HSE06 on r2SCAN geometries predicts that the P-4m2 phase of GaAlAs$_{2}$ with selenium substituted for 3.12% of its arsenic atoms (6.8×10²⁰ dopants per cm³) (long-range-ordered alloy, regularly spaced neutral dopants, constrained to the pristine r2SCAN cell, no SO coupling) (remark: not checked against measurements) has an rms electron–impurity matrix element times supercell volume at momentum transfer 1.11 Å⁻¹, 0.00 eV from the band edge of 78 eV Å³.
LAK on r2SCAN geometries gives P63mc GaN containing 1.2×10²¹ cm⁻³ of B_Ga substitutional defects (2.78% of Ga sites) (periodic charge-neutral doping, pristine r2SCAN lattice constants, SOC not included) (remark: not checked against measurements) an rms electron–impurity matrix element times supercell volume at momentum transfer 0.61 Å⁻¹, 1.21 eV from the band edge of 44 eV Å³.
HSE06 on r2SCAN geometries predicts that 3C-SiC:Se (F-43m, [Se] = 1.5×10²¹ cm⁻³, 3.12% of C sites) (periodic charge-neutral doping, pristine r2SCAN lattice constants, SOC not included) (remark: not checked against measurements) has an rms electron–impurity matrix element times supercell volume at momentum transfer 1.44 Å⁻¹, 0.00 eV from the band edge of 180 eV Å³.
r2SCAN gives wurtzite-structure CdSe (P6₃mc) with an Br concentration of 1.1×10²¹ cm⁻³, i.e. 6.25% of the Se replaced (periodic doping, neutral charge state, lattice vectors held at pristine r2SCAN+rVV10 values, SOC off) (remark: not checked against measurements) an rms electron–impurity matrix element times supercell volume at momentum transfer 0.45 Å⁻¹, 0.98 eV from the band edge of 33 eV Å³.